Simulation summary

Within ωB97M-V/SMD//B3LYP-D4, the second transition state in the aqueous cleavage of the Si-H bond of Si(OSiH3)(SiH3)2-H (a cluster model of silicon's native oxide) by F⁻ with NH4⁺ (3 further explicit waters, etchant at 1 mol/L, its parts already together, associative path; at this point: Si-H breaks and H transfer) is found to have a Wiberg index of the scissile Si–H bond to the leaving group of 0.22, an IAO charge on the central Si atom of 1.01 e and an intrinsic atomic orbital (IAO) charge of the departing hydrogen of -0.27 e.